Calculated properties

| crystal | symmetry | method | bulk modulus [GPa] |
|---|---|---|---|
| GaAl8N9 | P3m1, No. 156 | r2SCAN | 209 |
| VSi2O6 | P-1, No. 2 | r2SCAN+U | 122 |
| TiFe3Co8Si4 | Pm-3m | r2SCAN | 227 |
| Pt2ThO6 | P-31m, No. 162 | r2SCAN | 195 |
| CsNaTl6Sr12O16 | P3m1, No. 156 | r2SCAN+rVV10 | 38 |
| Li2YBiTe | R-3m | r2SCAN+D4 | 23 |
| Fe8Ga | C2/m, No. 12 | r2SCAN | 174 |
| LaFe2AsN | Cmcm, No. 63 | r2SCAN | 123 |
| CsSrMnCrN4 | Pbcm, No. 57 | PBEsol | 56 |
| Ca3Mg2WSi2O12 | I41/acd, No. 142 | r2SCAN | 124 |
| KBaScPoO6 | F-43m, No. 216 | r2SCAN | 133 |
| Ac6AsS5 | P-3m1 | r2SCAN | 75 |